## Bi₂AuTe [R3̄m]
r2SCAN+rVV10 results
unscreened plasma energy of free electrons: 8.60 eV
least unscreened plasma energy over polarisations: 8.07 eV
lowest plasmon: 11.21 eV
plasmonic quality −ε1/ε2 at 633 nm: 1.9
sunlight absorbed by an opaque piece: 15 %
daylight through a 10 nm film: 22 %

## Ba₃B₆O₁₁F₂ [P2₁]
DFT-r2SCAN results
electron mass (at 18° from c): 0.62 m_e
electron mass (along b): 0.75 m_e
electron mass (at 18° from the normal to the bc plane): 0.80 m_e

## YBrF2 [R-3m]
r2SCAN+rVV10 shifted to the HSE06 gap results
onset of direct absorption at 1 per μm: 6.22 eV
calculated onset above band gap: 0.04 eV
onset of direct absorption at 10 per μm: 6.40 eV
direct absorption at 589 nm: 0.00 per μm
efficiency of an ideal solar cell 0.5 μm thick by direct absorption: 0.0 %

## GaAg [R3̄m]
DFT-r2SCAN results
field gradient Vzz (Ag): -1.05 ×10²¹ V/m²
field gradient's asymmetry (Ag): 0.00
field gradient Vzz (Ga): -4.17 ×10²¹ V/m²
field gradient's asymmetry (Ga): 0.00
quadrupole coupling size (Ga): 17.2 MHz
highest NQR line (Ga): 8.62 MHz

## Zr₃Y [P6₃/mmc]
DFT-r2SCAN results
reflectance (450 nm): 59 %
reflectance (550 nm): 59 %
reflectance (633 nm): 61 %
reflectance (650 nm): 61 %

## Zn₄Pd₁₃Nd₆ [Im3̄m]
DFT-r2SCAN results
nearest neighbours (Pd–Zn): 2.63 Å
nearest neighbours (Nd–Pd): 2.91 Å

## RhRuFeGe [F4̄3m]
DFT-r2SCAN results
plasma frequency: 4.14 eV
rms Fermi velocity: 4.20 ×10⁵ m/s
resistivity times mean free path: 17.4 ×10⁻¹⁶ Ω m²
spin polarisation of current: 81 %

## GaMgSm [P6̄2m]
DFT-r2SCAN results
states at the Fermi level: 0.11 per eV per atom

## SnPdRuSc [F4̄3m]
DFT-r2SCAN results
remark: elastically unstable
elastic constant (C11): 128 GPa
elastic constant (C12): 176 GPa
elastic constant (C44): 80.9 GPa

## AlGa₂Pt₄Mg [R3̄m]
DFT-r2SCAN results
mean Bader charge (Mg): 1.65 e
mean Bader charge (Pt): -1.34 e
mean Bader charge (Ga): 0.73 e
mean Bader charge (Al): 2.24 e

## MnPt5Bi [P4/mmm]
DFT-r2SCAN results
field gradient Vzz (Mn): -0.43 ×10²¹ V/m²
field gradient's asymmetry (Mn): 0.00
quadrupole coupling size (Mn): 3.47 MHz
highest NQR line (Mn): 1.04 MHz
field gradient Vzz (Bi): -13.8 ×10²¹ V/m²
field gradient's asymmetry (Bi): 0.00

## In₂Mg₁₅Sr₂ [R3̄m]
DFT-r2SCAN results
absorption of a small sphere in water (400 to 700 nm): 9.0 μm²/μm³
absorption of a small sphere in water (700 to 1350 nm): 2.4 μm²/μm³